Computed values

When the Cu(111)/1L-WS₂ contact is calculated with r2SCAN+rVV10, the unrelaxed work of separation is 0.857 J/m², the spacing is 2.395 Å, the work function of the contact is 4.931 eV and the change of vacuum level on adding the sheet is -0.533 eV.